Calculations on C17H19N [P-1] with r2SCAN+rVV10 yield a hole mass (at 5° from a) of 4.3 m_e and a hole mass (at 12° from [01−1]) of 9.6 m_e.

With r2SCAN, we obtain for the calcium bismuth oxide CaBi2O4 [Imma] a hole mass (along a) of 1.1 m_e, a hole mass (along b) of 1.8 m_e and a hole mass (along c) of 6.5 m_e.